First-principles data

At the r2SCAN+rVV10 level, the etch step (*O)2SiF2 + ClF3(g) → (*O)SiF3 + *OClF2 (ClF3 breaking the Si-O back bond) on non-crystalline SiO₂ bearing 4.1 fluorine atoms per nm² (at the Si atom initially bonded to two F (1.56, 1.58 Å) and two O (1.60, 1.61 Å), 1.61 Å bond cleaved, 1.45 nm² surface cell) (remark: one patch of a glass that a learned potential made; one site of one small amorphous model; the surface is metastable, as it has a lower form; so low a frequency is only rough) shows a lower bound on the transition state's imaginary frequency of 50 cm-1.

At the r2SCAN+rVV10 level, the reaction N-H* + Ta(NtBu)(NEt2)3 → N-Ta(NHtBu)(NEt2)3* (addition across a double bond) on β-Si₃N₄(0001) slab with 6.0 NH₂ and 6.0 NH surface sites per nm² (1.50 nm² surface cell) (remark: so low a frequency is only rough) shows a lower bound on the transition state's imaginary frequency of 81 cm-1.